{"compound": "AlPtRhMn(110) slab", "space_group": "F-43m, cubic", "system": "t_film = 4.3 Å", "method": "PBEsol", "work function [eV]": 4.78}
{"compound": "Ti4SiC2", "space_group": "Cmcm", "method": "r2SCAN", "mass density [g cm⁻³]": 4.552, "mean nearest-neighbour distance [Å]": 2.185, "a-axis lattice constant [Å]": 3.141, "cell parameter along the b axis [Å]": 10.38, "c-axis length [Å]": 10.90, "average bond length from C to its 6 closest atoms [Å]": 2.148}
{"compound": "SbBO3", "space_group": "P-1, triclinic", "system": "ultrathin sheet, layer count 2", "method": "r2SCAN+D3(BJ)", "conduction band minimum below the vacuum level [eV]": 2.57}
{"compound": "Mo2NbVO10", "space_group": "P4mm, tetragonal", "system": "Va_O (q = 0) defect (next to 1 Nb), calculated in a cell of 28 atoms", "method": "r2SCAN", "density of states N(E) averaged over approximately EF ± 0.4 eV [states/eV per atom]": 0.279, "spin polarization around the Fermi energy [%]": 11.51, "M_tot per cell [μB]": 4.124, "highest spin magnetic moment among all atomic sites [μB]": 0.674}